Calculated properties

formula; space group; functional; result
La₅Au₄Ga; P4/mmm, no. 123; DFT-r2SCAN; "distance between the nearest lanthanum and gold atoms 3.25 angstrom; distance between the nearest lanthanum and gallium atoms 3.27 angstrom"
C20H22AuF6N2O6Sb; P-1; r2SCAN+rVV10; "distance between the nearest hydrogen and carbon atoms 1.08 angstrom; distance between the nearest nitrogen and carbon atoms 1.16 angstrom; distance between the nearest carbon and oxygen atoms 1.33 angstrom; nearest-neighbour C–C distance 1.38 angstrom; distance between the nearest antimony and fluorine atoms 1.89 angstrom; distance between the nearest nitrogen and gold atoms 1.93 angstrom"
Cs₄Sc₃PaSe₈; R-3m, no. 166; r2SCAN+rVV10; "distance between the nearest scandium and selenium atoms 2.77 angstrom; distance between the nearest protactinium and selenium atoms 2.87 angstrom; distance between the nearest cesium and selenium atoms 3.47 angstrom"
FeV2Se4; C2/m; DFT-r2SCAN; "distance between the nearest vanadium and selenium atoms 2.48 angstrom; distance between the nearest iron and selenium atoms 2.56 angstrom"
Tb₄N₂Te₃; Pnna, no. 52; r2SCAN+rVV10; "distance between the nearest terbium and nitrogen atoms 2.23 angstrom; distance between the nearest terbium and tellurium atoms 3.06 angstrom"
CoPt₂Zn; Cmmm, no. 65; DFT-r2SCAN; "distance between the nearest cobalt and platinum atoms 2.65 angstrom; distance between the nearest platinum and zinc atoms 2.65 angstrom"
BaSrPdAu; Amm2; DFT-r2SCAN; "distance between the nearest palladium and gold atoms 2.91 angstrom; distance between the nearest strontium and gold atoms 3.26 angstrom; distance between the nearest barium and palladium atoms 3.33 angstrom"
Ba₄AlGe₃; Pmm2, no. 25; DFT-r2SCAN; "distance between the nearest aluminum and germanium atoms 2.63 angstrom; nearest-neighbour Ge–Ge distance 2.66 angstrom; distance between the nearest barium and germanium atoms 3.46 angstrom; distance between the nearest barium and aluminum atoms 3.52 angstrom"